With r²SCAN, we obtain for NaPa2UO8 (F222) an occupation n_5f per U atom of 2.6, an occupied U 5f band centre relative to the VBM of -2.25 eV, an occupation n_2p per O atom of 4.6 and an occupied O 2p band centre relative to the VBM of -3.83 eV.
Calculations on RbBi(SeO4)2 (R-3) with r²SCAN yield an occupation n_4p per Rb atom of 6.0, an occupied Rb 4p band centre relative to the VBM of -8.11 eV, an occupation n_6s per Bi atom of 1.9, an occupied Bi 6s band centre relative to the VBM of -7.79 eV, an occupation n_6p per Bi atom of 1.1 and an occupied Bi 6p band centre relative to the VBM of -4.38 eV.
Calculations on RhPdAgSn (F-43m) with r²SCAN yield an occupation n_5s per Sn atom of 1.4, a centre of gravity of the occupied Sn 5s states with respect to the Fermi energy of -8.41 eV, an occupation n_5p per Sn atom of 2.7 and a centre of gravity of the occupied Sn 5p states with respect to the Fermi energy of -4.12 eV.
Calculations on Hf4Pd7Ga6 (Im-3m) with r²SCAN yield an occupation n_5d per Hf atom of 2.9, a centre of gravity of the occupied Hf 5d states with respect to the Fermi energy of -2.74 eV, an occupation n_4d per Pd atom of 9.1, a centre of gravity of the occupied Pd 4d states with respect to the Fermi energy of -4.02 eV, an occupation n_4s per Ga atom of 1.1 and a centre of gravity of the occupied Ga 4s states with respect to the Fermi energy of -7.07 eV.
Calculations on ErFe2Si2 (I4/mmm) with r²SCAN yield an occupation n_5d per Er atom of 2.4, a centre of gravity of the occupied Er 5d states with respect to the Fermi energy of -3.01 eV, an occupation n_3d per Fe atom of 6.8, a centre of gravity of the occupied Fe 3d states with respect to the Fermi energy of -2.80 eV, an occupation n_3p per Si atom of 3.2 and a centre of gravity of the occupied Si 3p states with respect to the Fermi energy of -3.58 eV.
With r²SCAN, we obtain for LaPuN2I (P21/m) an occupation n_5d per La atom of 1.5, an occupied La 5d band centre relative to the VBM of -2.79 eV, an occupation n_4f per La atom of 0.2, an occupied La 4f band centre relative to the VBM of -1.97 eV, an occupation n_6d per Pu atom of 1.8 and an occupied Pu 6d band centre relative to the VBM of -3.09 eV.
With r²SCAN, we obtain for AuSnNb2S4 (P-3m1) an occupation n_4d per Nb atom of 4.2, a centre of gravity of the occupied Nb 4d states with respect to the Fermi energy of -3.14 eV, an occupation n_3p per S atom of 4.4 and a centre of gravity of the occupied S 3p states with respect to the Fermi energy of -4.18 eV.
With r²SCAN, we obtain for Pd8Cu2Sn (C2/m) an occupation n_4d per Pd atom of 9.4, a centre of gravity of the occupied Pd 4d states with respect to the Fermi energy of -2.58 eV, an occupation n_3d per Cu atom of 9.8, a centre of gravity of the occupied Cu 3d states with respect to the Fermi energy of -2.02 eV, an occupation n_5s per Sn atom of 1.3 and a centre of gravity of the occupied Sn 5s states with respect to the Fermi energy of -8.25 eV.
Calculations on Nb14RhGa (Cmmm) with r²SCAN yield an occupation n_4p per Ga atom of 2.4 and a centre of gravity of the occupied Ga 4p states with respect to the Fermi energy of -2.82 eV.
With r²SCAN, we obtain for Ti2Ni3CuAl2 (P3m1) an occupation n_3p per Al atom of 2.6 and a centre of gravity of the occupied Al 3p states with respect to the Fermi energy of -3.17 eV.
With r²SCAN+U, we obtain for Rb2HgNpBr6 (R3) an occupation n_4p per Rb atom of 6.0, an occupied Rb 4p band centre relative to the VBM of -10.03 eV, an occupation n_5d per Hg atom of 10, an occupied Hg 5d band centre relative to the VBM of -4.00 eV, an occupation n_6d per Np atom of 2.2 and an occupation n_5f per Np atom of 3.8.
Calculations on TlNiPaS3 (Cmcm) with r²SCAN yield an occupation n_6s per Tl atom of 1.9, an occupied Tl 6s band centre relative to the VBM of -5.16 eV, an occupation n_6p per Tl atom of 0.8, an occupation n_3d per Ni atom of 8.8, an occupied Ni 3d band centre relative to the VBM of -1.28 eV and an occupation n_6d per Pa atom of 2.9.